| compound | system | theory | mean bond distance of Ga to its bonded neighbours [Å] |
|---|---|---|---|
| wurtzite GaN with Mg on 8.33% of the cation sites and Ti on 8.33% of the cation sites | (0001) film at +2% biaxial strain, one quasi-random Ga40Mg4Ti4N48 cell | r²SCAN+rVV10 | 1.964 |